Calculated properties

| crystal | symmetry | system | method | remark | result |
|---|---|---|---|---|---|
| cobalt pentlandite (Co9S8) | - | - | LAK | - | density of states within about 0.4 eV of the Fermi energy 0.428 states/eV per atom |
| Li2TaNbAs2Cl2 | P-6m2 | - | optB88-vdW | - | density of states within about 0.4 eV of the Fermi energy 0.639 states/eV per atom |
| Pt5Pd3Si8 | Pm, No. 6 | +2% uniaxial strain along [001] | DFT (PBEsol) | - | density of states within about 0.4 eV of the Fermi energy 0.269 states/eV per atom; strain energy 3.183 meV atom⁻¹; σ (uniaxial, tension positive) 3.331 GPa |
| InGaTeSe | P2/m, No. 10 | at 3 GPa | WC | - | density of states within about 0.4 eV of the Fermi energy 0.368 states/eV per atom |
| RuCo2NiSi8 | Cm | - | DFT-LDA | - | density of states within about 0.4 eV of the Fermi energy 0.359 states/eV per atom |
| Ni3Ag2Cu7 | P-4m2, No. 115 | - | WC | doubtful | density of states within about 0.4 eV of the Fermi energy 0.571 states/eV per atom |
| Ti2TaCo6Al3 | Pmm2, No. 25 | +1% biaxial strain in the (001) plane | r2SCAN meta-GGA | doubtful | density of states within about 0.4 eV of the Fermi energy 0.521 states/eV per atom; degree of spin polarisation around EF 10.95 %; maximum spin magnetic moment on a single atom 1.459 μB |
| OsSe2 | Pa-3 | - | DFT (PBE) | - | density of states within about 0.4 eV of the Fermi energy 0.083 states/eV per atom |
| Ce2NbVO8 | I-4, No. 82 | - | DFT (PBEsol) | doubtful | density of states within about 0.4 eV of the Fermi energy 0.837 states/eV per atom; degree of spin polarisation around EF 88.39 % |
| Al2InGa3N3Sb3 | P31m, No. 157 | - | DFT (PBEsol) | - | density of states within about 0.4 eV of the Fermi energy 0.212 states/eV per atom |
| Ru2CoSn | P42/mmc | - | DFT (PBE) | - | density of states within about 0.4 eV of the Fermi energy 1.292 states/eV per atom; degree of spin polarisation around EF -27.48 %; maximum spin magnetic moment on a single atom 1.994 μB |
| Co3NiSi8 | Pm-3m, No. 221 | -4.5% biaxial strain in the (110) plane | DFT (PBEsol) | - | density of states within about 0.4 eV of the Fermi energy 0.272 states/eV per atom |
| HfTa2C3 | C2/m | - | DFT (PBEsol) | - | density of states within about 0.4 eV of the Fermi energy 0.283 states/eV per atom |
| VHfTaC3 | P-3m1, No. 164 | +1.6% uniaxial strain along [0001] | DFT (PBE) | - | density of states within about 0.4 eV of the Fermi energy 0.356 states/eV per atom; strain energy 3.562 meV atom⁻¹; σ (uniaxial, tension positive) 6.842 GPa |
| WAsI | Pm, No. 6 | - | r2SCAN+rVV10 | - | density of states within about 0.4 eV of the Fermi energy 0.446 states/eV per atom |
| Mo3TaS8 | P-6m2, No. 187 | - | PBE+D3(BJ) | - | density of states within about 0.4 eV of the Fermi energy 0.173 states/eV per atom |